compound & symmetry & case & functional & remark & result \\
\hline
monoclinic ZrO2(-111) hydroxylated to 4.5 bridged OH groups/nm² & - & surface Zr atom (bonded to 8 O; 1.9 Å below the adsorbate-free surface's top heavy atom) beside intact adsorbed SiMe3(OEt), surface coverage 0.75 nm⁻² & r2SCAN on r2SCAN+rVV10 geometries & a bond of the surface opens & ground-state Bader charge of Zr 2.67 e; QTAIM charge of Zr in the presence of the core hole, including the hole's charge 2.71 e \\
HfZrO4 & Pc & C on O's site next to Si on Hf's site, polar orthorhombic phase, Hf and Zr in alternate (001) planes, charge +2, on the O site with 2 Hf at 2.12 to 2.24 Å and 2 Zr at 2.15 to 2.26 Å & r2SCAN & - & Bader atomic charge at a single Zr site (distance to defect centre: 3.6 Å) 2.69 e; Bader atomic charge at a single Hf site (distance to defect centre: 3.7 Å) 2.66 e; Bader atomic charge at a single Zr site (distance to defect centre: 5.5 Å) 2.69 e \\